Simulation summary

Calculations on Li5NaO6 (R32, rhombohedral) with OFR2 (remark: doubtful: the cell and its end members may not have kept one structure) yield an energy of mixing from LiO and NaO in the P-6m2 structure of 55.61 meV/atom.
With optB88-vdW, we obtain for ordered Na0.5Li0.5O (P-6m2, hexagonal) an energy of mixing from LiO and NaO in the P-6m2 structure of 175.2 meV/atom.
Calculations on LiNa5O6 (R32, rhombohedral) with DFT-r2SCAN (remark: doubtful: the cell and its end members may not have kept one structure) yield an energy of mixing from LiO and NaO in the P-6m2 structure of 66.98 meV/atom.